Computed values

Formula, Theory, Volume per atom [A^3/atom]
shandite-type Ni3In2Se2, PET-OMAD-S (machine-learned potential), 16.6